crystal, system, functional, remark, Arrhenius activation energy for reaction from the adsorbed state (250 °C) [eV], "lg(A/s⁻¹) for the forward reaction of the adsorbed reactant, T = 250 °C", "lg(k/s⁻¹) for the reaction starting from the adsorbed state, 250 °C", log10 of the reaction probability at 250 °C
wurtzite CoO(0001) with 5.7 bridging OH per nm² (a model of native cobalt oxide), "reaction HfCl4 → HfCl3* + Cl* at a full inhibitor layer of aniline (bound by aniline + OH* → C6H6N* + H2O; 3.6 per nm²), surface cell area 1.40 nm², p = 10 Pa", transition-state theory on r²SCAN+rVV10, "not checked against measurements; from a constrained structure, not a true saddle; the constraint may raise the top; with estimated vibrations", 0.41, 13.1, 9.2, 0.0